Simulation summary

Crystal & Symmetry & Case & Method & Average bond length from P to its 2 closest atoms [angstrom] \\
\hline
Ba2AsPBr2 & P1 & SL with (m, n) = (3, 3) & DFT-PBEsol & 2.716 \\